## AlN, missing N atom neighboring an Y-on-Al substitution (VN–YAl), charge state 0, total spin 1/2, point group approx. Cs
HSE06 results
net spin on all the Al atoms: 0.51 electrons
net spin on all the N atoms: 0.24 electrons
net spin on all the Y atoms: 0.25 electrons

## Si, interstitial B atom (B_{i}), defect charge -1, carrier-phonon scattering not included
r2SCAN + T-matrix and Boltzmann transport results
remark: this method missed its lab check on dopants that give free carriers; rough, as it's largely extrapolated to long waves; rough, as its electronic state depends on the k-points
lattice thermal conductivity at 300 K (1e21 defects/cm³): 26.0 W/(m K)

## near-interface V_O, SiO2 on Si-strained Si0.75Ge0.25(001), 0.9 Å into the Si0.75Ge0.25 from interface 1, total charge 0, reaction: Si-Si + HCl → Si-Cl + H-Si
HISS results
remark: one path at one site in one model; not checked against measurements
energy of the initial state relative to the neutral site alone and HCl in the gas: 0.65 eV
energy of the final state relative to the neutral site alone and HCl in the gas: -0.60 eV

## cyclo[CH2CH2CH2CH2CH2](ads) on Mo5Si3(110), Si-terminated
detailed balance with unit sticking on r2SCAN+rVV10//rev-vdW-DF2 results
remark: the same calculation in rev-vdW-DF2 missed its lab check on binding energies
log10 of the desorption rate constant in s⁻¹ (200 °C): 11.1
log10 of the desorption rate constant in s⁻¹ (300 °C): 11.8
log10 of the desorption rate constant in s⁻¹ (400 °C): 12.3

## aqueous reaction H3PO4 + Zn(OH)(SeH)(H2O)2 → Zn(OH)(OP(O)(OH)2)(H2O)2 + SeH2, 1 M undissociated species in pure water, implicit solvent only
PBE0-D3(BJ)/SMD//B3LYP-D4 results
remark: checked against only a few measurements
Gibbs energy of reaction at 25 °C: -6.0 kJ/mol

## vacancy on an O site near the interface of SiO2 with polar-face 4H-SiC (structure model 4), 3.3 Å into the amorphous SiO2 from interface 1, the Si face, (0001), of 4H-SiC against SiO2, total charge 0, reaction: Si-Si + a free H atom → Si• + H-Si, or a bridge of H
HSE06 + transition-state theory with a kT/h prefactor results
remark: one path at one site in one model; may include a change elsewhere in the stack; not checked against measurements
log10 of the zero-point-corrected reverse rate per second (at 125 °C): -13.0
log10 of the zero-point-corrected reverse rate per second (at 400 °C): -2.2

## underdense amorphous InGaZnO4 of density 5.24 g/cm³, O atom (neighbours Ga at 1.86 Å (which has 3 O), In at 2.12 Å (5 O), In at 2.19 Å (5 O); 3.13 Å from the defect) at an O vacancy (charge 0; the missing O was bonded to 1 In, 1 Ga and 2 Zn; nearest metals Ga at 1.5 Å, In at 1.9 Å, Zn at 2.4 Å, Zn at 2.5 Å and Zn at 3.6 Å), broadened by 1 eV, energy scale aligned to the experimental peak of ZnO
LAK with a full core hole on r2SCAN geometries results
remark: not checked against measurements; a learned potential made the glass
peak cross-section of the O K-edge absorption (1st of 3 peaks): 0.91 Mb
peak cross-section of the O K-edge absorption (2nd of 3 peaks): 0.60 Mb
peak cross-section of the O K-edge absorption (3rd of 3 peaks): 0.66 Mb

## P-4m2 Si3Ge doped with 1.5×10²¹ cm⁻³ Tl (12.5% of the Ge sites), ordered alloy, periodic dopants in charge state q = 0, undoped lattice parameters from r2SCAN, w/o SOC
TASK on r2SCAN geometries results
remark: the same calculation in HSE06 missed its lab check; the mass is rough, as the band is strongly mixed
optical effective mass of the holes: 0.347 m_e
unscreened plasma energy: 2.45 eV

## cubic IrAl (space group Pm-3m), Y-on-Al substitution (YAl)
PBEsol on r2SCAN geometries results
remark: not checked against measurements
solution energy (against bulk Y and bulk Al): 1.53 eV

## O vacancy near the interface between amorphous SiO2 and monolayer MoS2, SiO2 on top, 6.1 Å from interface 1 in a-SiO2, coordinated by 2 Si
HISS results
remark: one site in one model; a metastable level in HSE06; the same calculation in HSE06 missed its lab check
transition level above valence band of monolayer MoS2 (+2/+1): 0.76 eV
transition level above valence band of monolayer MoS2 (+1/0): 0.19 eV

## gaseous TaF3Cl2, name: dichlorotrifluorotantalum
G0W0@ωB97X-D3(BJ)//ωB97X-D3(BJ) results
remark: not checked against measurements
binding energy of occupied level 7 (counted from the highest, with levels of like energy grouped): 15.1 eV
binding energy of occupied level 8 (counted from the highest, with levels of like energy grouped): 15.5 eV
binding energy of occupied level 9 (counted from the highest, with levels of like energy grouped): 15.5 eV
binding energy of occupied level 10 (counted from the highest, with levels of like energy grouped): 16.4 eV
binding energy of occupied level 11 (counted from the highest, with levels of like energy grouped): 16.6 eV
binding energy of occupied level 12 (counted from the highest, with levels of like energy grouped): 17.3 eV

## rutile GeO2 (space group P4_2/mnm), N-on-O substitution (NO), total magnetic moment 0 μB for q = +3 and 1 μB for q = +2
HISS results
remark: it has rearranged away from the named sites; one charge is never the lowest (negative U); the same atoms are lower as another defect; a lower electronic state was found; from an extrapolated curve; such values missed their lab check
relaxation energy (charge +2, from the geometry of charge +3): 5.65 eV